PBEsol predicts that rhombohedral CsHSe (11$\bar{2}$0) (R3m) (11.2 Å thin film) has a slab thickness d between the centres of the outermost atoms of 8.966 Å and a minimum distance between any two atoms of 1.484 Å.
r2SCAN predicts that tetragonal Co$_4$PtNi$_4$ (1 1 0) (I4/mmm) (10.6 Å thin film) has a slab thickness d between the centres of the outermost atoms of 8.896 Å.
HSE06 predicts that orthorhombic HC$_2$N$_3$ (1 1 0) (Cmc2$_1$) (11.6 Å thin film) has a slab thickness d between the centres of the outermost atoms of 10.25 Å and a minimum distance between any two atoms of 1.021 Å.
r2SCAN gives rhombohedral Ba$_4$N$_2$HBr (11$\bar{2}$0) (R$\bar{3}$m) (6.0 Å thin film) a slab thickness d between the centres of the outermost atoms of 5.051 Å and a minimum distance between any two atoms of 2.328 Å.
r2SCAN gives monoclinic Pt$_3$AgCu$_8$ (0 0 1) (C2/m) (6.4 Å thin film) (remark: doubtful: the cells may differ in a second way, such as a distortion that only some of them made, so their differences needn't come from the stated change) a slab thickness d between the centres of the outermost atoms of 4.381 Å and a minimum distance between any two atoms of 2.535 Å.
HSE06 gives trigonal Ba$_2$SH$_2$ (11$\bar{2}$0) (P$\bar{3}$m1) (8.9 Å thin film) a slab thickness d between the centres of the outermost atoms of 6.558 Å and a minimum distance between any two atoms of 2.555 Å.
HSE06 gives the (110) surface of CsBaIrH6 (F-43m) (8.8 Å film) a slab thickness d between the centres of the outermost atoms of 7.971 Å and a minimum distance between any two atoms of 1.655 Å.
HSE06 gives the (11-20) surface of RbAlPH (P63mc) (9.9 Å film) a slab thickness d between the centres of the outermost atoms of 9.127 Å and a minimum distance between any two atoms of 1.644 Å.